Computed values

Q: What does HSE06@PBE give for rhombohedral CdZnSi$_{2}$O$_{6}$ [R3] ((0001)-plane biaxial strain: +4.5%)?
A: The calculated minimum vertical band gap is 4.347 eV.